DFT results

According to HSE12s, a (10-10) film of Ca2Au6Sb (approximately 11 Å thick, indexed in the unit cell of the ordered structure) has a theoretical band gap E_g of 0.00 eV.
According to GGA-PBEsol, CuAu3In5Sn3 [Cm, no. 8] has a heat of formation of -0.18 eV/atom.